HSE06+D3(BJ)//r2SCAN+rVV10 gives Cu cluster with 4 atoms on H-covered Si(111), at one H per top Si atom (minimum-energy configuration found, non-reacted with the surface) (remark: the same calculation in r2SCAN+rVV10 missed its lab check; rests on an intact structure that is metastable against reacting with the surface) a per-atom atomisation energy of the adsorbed cluster into gas-phase atoms, leaving the clean slab of 2.09 eV and a splitting energy into 2-atom + 2-atom adsorbed clusters of 1.71 eV.
DFT-PBEsol predicts that Pt_3 cluster on 1L-MoS$_{2}$ (minimum-energy configuration found, non-reacted with the surface) (remark: the same calculation in r2SCAN+rVV10 missed its lab check; the program warned about an electronic state) has a per-atom atomisation energy of the adsorbed cluster into gas-phase atoms, leaving the clean slab of 3.99 eV.
HSE06+D3(BJ)//r2SCAN+rVV10 predicts that Rh_2 cluster on α-cristobalite SiO$_{2}$(101) with 4.9 single silanols per nm² (minimum-energy configuration found, non-reacted with the surface) (remark: the same calculation in r2SCAN+rVV10 missed its lab check; rests on an intact structure that is metastable against reacting with the surface) has a per-atom atomisation energy of the adsorbed cluster into gas-phase atoms, leaving the clean slab of 1.50 eV.
rev-vdW-DF2 predicts that Nb_6 supported on single-layer h-BN (minimum-energy configuration found, non-reacted with the surface) (remark: the same calculation in r2SCAN+rVV10 missed its lab check; the program warned about an electronic state) has a per-atom atomisation energy of the adsorbed cluster into gas-phase atoms, leaving the clean slab of 4.72 eV.
rev-vdW-DF2 gives Pt_2/ZnO(10$\bar{1}$0) (wurtzite, bare surface) (minimum-energy configuration found, non-reacted with the surface) (remark: the same calculation in r2SCAN+rVV10 missed its lab check; the program warned about an electronic state) a per-atom atomisation energy of the adsorbed cluster into gas-phase atoms, leaving the clean slab of 3.54 eV.
r2SCAN+rVV10 in VASP predicts that a 4-atom Ag cluster on monolayer 1T-HfS2 (lowest form found, unreacted with the surface) (remark: this method missed its lab check) has a per-atom atomisation energy of the adsorbed cluster into gas-phase atoms, leaving the clean slab of 1.91 eV.